DFT results

- ordered Ge$_{0.5}$Si$_{0.5}$O$_2$ (space group P2, No. 3), lattice fixed to that of TiSiO$_4$: PBEsol0 computed band gap 5.85 eV